Computed values

## hydroxylated α-cristobalite SiO2(101) (4.9 single silanols/nm²), reaction O-H* + MoOCl4 → O-MoOCl3* + HCl, 1.63 nm² cell, gas at 10 Pa
transition-state theory on optB88-vdW//r²SCAN+rVV10 results
remark: not checked against measurements
Arrhenius activation energy of desorption of the gaseous product (250 °C): 0.41 eV
log10 of the rate constant of desorption of the gaseous product in s⁻¹ (250 °C): 11.9